Calculated properties

mBEEF run on B11 AuTi finished: electronic DOS in a window of about ±0.4 eV centered on the Fermi energy = 0.542 states/eV per atom
r²SCAN run on Ca₂MgPt₄Si₃ [P4̄m2], In incorporated on the Si sublattice (4-fold site), 1 in 12 finished: electronic DOS in a window of about ±0.4 eV centered on the Fermi energy = 0.461 states/eV per atom
HISS run on A15 AuV₃, Mg incorporated on the Au sublattice, 1 in 8 finished: electronic DOS in a window of about ±0.4 eV centered on the Fermi energy = 0.481 states/eV per atom
r²SCAN run on Sc2Co7NiAl2 [Pm], far pair finished: electronic DOS in a window of about ±0.4 eV centered on the Fermi energy = 0.809 states/eV per atom, spin polarization near EF = -39.50 %, total spin magnetic moment of the cell = 20.74 μ_B, maximum local spin moment = 1.723 μ_B, pair interaction energy E_int (negative values indicate attraction) = -0.046 eV
HSE12 run on Mg2Sc2Ir4B [I4/mmm], Sn substituting for Mg, 1 in 8 finished: electronic DOS in a window of about ±0.4 eV centered on the Fermi energy = 0.184 states/eV per atom
r²SCAN run on CGa₂Mn₂Y [P4/mmm] finished: electronic DOS in a window of about ±0.4 eV centered on the Fermi energy = 0.387 states/eV per atom, spin polarization near EF = 25.82 %, maximum local spin moment = 2.846 μ_B
optB88-vdW run on Ge₃La₂Pd₄Si [P4̄m2], In incorporated on the Pd sublattice (site 1 of 3), 1 in 16 finished: electronic DOS in a window of about ±0.4 eV centered on the Fermi energy = 0.467 states/eV per atom
r2SCAN+rVV10 run on Au₅Ca₈PdZn₂ [Fmm2] finished: electronic DOS in a window of about ±0.4 eV centered on the Fermi energy = 0.526 states/eV per atom, ΔH_mix relative to Ca₄Au₃Zn (Pmm2) and Ca₄Pd₃Zn (Pmm2) = -0.732 meV atom⁻¹
r²SCAN run on IrTiV₂ [F4̄3m], Cr incorporated on the vanadium sublattice (next to 4 Ti and 4 V), 1 in 16 finished: electronic DOS in a window of about ±0.4 eV centered on the Fermi energy = 0.763 states/eV per atom
r²SCAN run on BaCaGa₂Si₂ [P6₃/mmc], neutral vacant Ga site, 36-atom cell finished: electronic DOS in a window of about ±0.4 eV centered on the Fermi energy = 0.356 states/eV per atom
GGA-PBEsol run on Al₅Co₂ [P6₃/mmc], Ge incorporated on the Al sublattice (next to 10 Al and 3 Co), 1 in 20 finished: electronic DOS in a window of about ±0.4 eV centered on the Fermi energy = 0.289 states/eV per atom
GGA-PBEsol run on In₄Y₃ [R3̄], neutral vacant In site (8-fold site), 28-atom cell finished: electronic DOS in a window of about ±0.4 eV centered on the Fermi energy = 0.683 states/eV per atom
vdW-DF2 run on Mo₂O₈V [P3̄m1] finished: electronic DOS in a window of about ±0.4 eV centered on the Fermi energy = 0.277 states/eV per atom, spin polarization near EF = 84.14 %, maximum local spin moment = 0.848 μ_B
OFR2 run on AlGaO₂Sr₆ [Fm3̄m] finished: electronic DOS in a window of about ±0.4 eV centered on the Fermi energy = 0.694 states/eV per atom
HSE06+D3(BJ) run on TiPt2SSe5 [P3m1] finished: electronic DOS in a window of about ±0.4 eV centered on the Fermi energy = 0.080 states/eV per atom
DFT-LDA run on Ag₂CrPd [P4/mmm] finished: electronic DOS in a window of about ±0.4 eV centered on the Fermi energy = 0.643 states/eV per atom, spin polarization near EF = 73.35 %, maximum local spin moment = 3.662 μ_B
HSE run on B₂LaOs₂ [Fddd], neutral vacant B site, 30-atom cell finished: electronic DOS in a window of about ±0.4 eV centered on the Fermi energy = 0.318 states/eV per atom
r²SCAN run on Ge₃NZr₅ [P6₃/mcm] finished: electronic DOS in a window of about ±0.4 eV centered on the Fermi energy = 0.428 states/eV per atom
WC run on AlHf₅Sn₂ [C2/c], neutral vacant Sn site, 32-atom cell finished: electronic DOS in a window of about ±0.4 eV centered on the Fermi energy = 0.908 states/eV per atom
GGA-PBEsol run on P₂Ru₃Ti [Pmc2₁] finished: electronic DOS in a window of about ±0.4 eV centered on the Fermi energy = 0.480 states/eV per atom
GGA-PBEsol run on Hf₅Ru₆Ta [Immm] finished: electronic DOS in a window of about ±0.4 eV centered on the Fermi energy = 0.469 states/eV per atom
GGA-PBEsol run on YRu4P12 [Im-3], Sb substituting for P, 1 in 24 (remark: doubtful: the average over energy may be far from the value at the Fermi level itself, and can even change the other way) finished: electronic DOS in a window of about ±0.4 eV centered on the Fermi energy = 0.169 states/eV per atom
GGA-PBEsol run on In₃Y [C2/m] finished: electronic DOS in a window of about ±0.4 eV centered on the Fermi energy = 0.419 states/eV per atom
optB88-vdW run on Sc9Bi3C2N [P-3m1] finished: electronic DOS in a window of about ±0.4 eV centered on the Fermi energy = 0.770 states/eV per atom
GGA-PBEsol run on CaO₄V₂ [I4₁/amd], Co incorporated on the vanadium sublattice, 1 in 8 (remark: doubtful: it relaxed to a cell whose proportions differ from the given one's by over 8%) finished: electronic DOS in a window of about ±0.4 eV centered on the Fermi energy = 0.765 states/eV per atom, spin polarization near EF = -17.72 %, total spin magnetic moment of the cell = 1.14 μ_B, maximum local spin moment = 2.213 μ_B
WC run on C₇Hf₄Nb₃ [C2/m] finished: electronic DOS in a window of about ±0.4 eV centered on the Fermi energy = 0.282 states/eV per atom
GAM run on GaMn₂Ta [P4/mmm], vanadium incorporated on the Ta sublattice, 1 in 8 (remark: doubtful) finished: electronic DOS in a window of about ±0.4 eV centered on the Fermi energy = 0.801 states/eV per atom, spin polarization near EF = 8.16 %, total spin magnetic moment of the cell = 31.06 μ_B, maximum local spin moment = 2.631 μ_B
r²SCAN run on Fe₂₃RuSi₄ [R3m] finished: electronic DOS in a window of about ±0.4 eV centered on the Fermi energy = 0.589 states/eV per atom, spin polarization near EF = -35.30 %, maximum local spin moment = 2.752 μ_B
mBEEF run on SrYIr4 [F-43m] finished: electronic DOS in a window of about ±0.4 eV centered on the Fermi energy = 0.789 states/eV per atom
HSE03 run on Mg₂Pd₅Y [I4/mmm], Sn incorporated on the Mg sublattice, 1 in 8 finished: electronic DOS in a window of about ±0.4 eV centered on the Fermi energy = 0.281 states/eV per atom
optB86b-vdW run on Ag₂Ca [Imma], Hf incorporated on the Ca sublattice, 1 in 8 finished: electronic DOS in a window of about ±0.4 eV centered on the Fermi energy = 0.516 states/eV per atom
GGA-PBEsol run on HfMn₄Ti [F4̄3m] finished: electronic DOS in a window of about ±0.4 eV centered on the Fermi energy = 1.223 states/eV per atom, spin polarization near EF = 21.34 %, maximum local spin moment = 0.685 μ_B